Calculated properties

AgTlSe (Pnma) was studied in r2SCAN+SOC (remark: doubtful), where its hole mass (harmonic mean over directions) equals 0.593 m_e.

trigonal KTlI2 (P-3m1) was studied in DFT-PBE, where its hole mass (harmonic mean over directions) equals 1.310 m_e, its shear modulus (Hill average) equals 5.33 GPa, its Young's modulus (Hill average) equals 13.93 GPa, its elastic constant C11 equals 16.51 GPa and its elastic constant C12 equals 9.27 GPa.